First-principles data

C18H16O6 (P-1, No. 2) by r²SCAN+rVV10 → VB1–VB2 splitting 0.32 eV
Cs2MgCdAs2 (P-4m2) by r²SCAN+rVV10 → VB1–VB2 splitting 0.00 eV
RbZn2(SeO3)2(OH) (P-1, No. 2) by r2SCAN meta-GGA → VB1–VB2 splitting 0.01 eV
SrAg2Se2 (P-3m1) by r²SCAN+rVV10 → VB1–VB2 splitting 0.00 eV
IrP3O9 (Cc, No. 9) by r2SCAN meta-GGA → VB1–VB2 splitting 0.00 eV
C14H14N2O3 (P-1, No. 2) by r²SCAN+rVV10 → VB1–VB2 splitting 0.09 eV
C10H9N3O2 (P-1, No. 2) by r²SCAN+rVV10 → VB1–VB2 splitting 0.00 eV
potassium hexafluorohafnate (Fm-3m, No. 225) by r2SCAN meta-GGA → VB1–VB2 splitting 0.00 eV
NaBaLaBr6 (P-31c, No. 163) by r²SCAN+rVV10 → VB1–VB2 splitting 0.00 eV
BaSrAuBi (F-43m) by r²SCAN+rVV10 → VB1–VB2 splitting 0.83 eV
α-zirconium tetrafluoride by r2SCAN meta-GGA → VB1–VB2 splitting 0.00 eV
C15H14N4O5 (P-1) by r²SCAN+rVV10 → VB1–VB2 splitting 0.29 eV